First-principles data

Formula, Space group, Method, Remark, net magnetic moment μ [Bohr magnetons per atom]
La₄CoBr₅, "C2/m, #12", r2SCAN meta-GGA, -, 0.00
Y3Ir3Al, Cmcm, r2SCAN meta-GGA, -, 0.00
Nd₃AlSe₆, "Cmc2₁, #36", r2SCAN+rVV10, 4f moments left out, 0.00
Ru₁₁TcO₄₈, "P1, #1", r2SCAN+rVV10, the magnetic order is undecided, 0.02